Calculations on H on O's site in HfSiO4 [I41/amd] with HSE06 (remark: the carriers may be the host's own; a further charge may be stable; this method missed its lab check) yield a highest stable charge state of 1 e and a lowest stable charge state of -1 e.
Calculations on the point defect Ru_In in cubic In2O3 (substitutional site 8a, coordination number 6 with O ligands, mean bond length at the site 2.18 Å) with r2SCAN with HSE06 band edges (remark: a further charge may be stable) yield a highest stable charge state of 2 e and a lowest stable charge state of 0.00 e.
With DD-RSH-CAM, we obtain for the point defect La_Ti in cubic SrTiO3 [Pm-3m, no. 221] (remark: this method missed its lab check) a highest stable charge state of 1 e and a lowest stable charge state of -1 e.
With HSE06, we obtain for the point defect Ru_Li in ferroelectric LiTaO3 (remark: a further charge may be stable; the carriers may be the host's own; a charge may not be stable) a highest stable charge state of 5 e.
With HSE06, we obtain for the point defect H_i in cubic diamond (C) (remark: not checked against measurements) a highest stable charge state of 1 e and a lowest stable charge state of -1 e.
Calculations on Sb on W's site in free-standing monolayer 2H-WS2 with dielectric-dependent range-separated hybrid r2SCAN yield a most positive stable charge state of 1 e and a most negative stable charge state of -1 e.
With HSE06, we obtain for Bi on Sn's site in free-standing monolayer 1T-SnS2 a most positive stable charge state of 1 e and a most negative stable charge state of -1 e.
With r2SCAN with HSE06 band edges, we obtain for the point defect Sc_Ge in zinc blende Ge0.5Si0.5 (remark: a further charge may be stable; this method missed its lab check) a highest stable charge state of 0.00 e and a lowest stable charge state of -1 e.
With r2SCAN+rVV10 with HSE06 band edges, we obtain for the point defect H_N in h-BN a highest stable charge state of 2 e and a lowest stable charge state of -1 e.
With HSE06, we obtain for the point defect Mg_i in As2 Se3 [C2/m, no. 12] (remark: a further charge may be stable; a lower state may be missing; this method missed its lab check) a highest stable charge state of 2 e and a lowest stable charge state of 0.00 e.
With DD-RSH-CAM, we obtain for the point defect Al_i in Si (remark: a further charge may be stable; a charge may not be stable; a lower state may be missing; this method missed its lab check) a highest stable charge state of 2 e.
Calculations on the point defect Sb_Al in Al1 N1 with DD-RSH-CAM (remark: a further charge may be stable) yield a highest stable charge state of 2 e.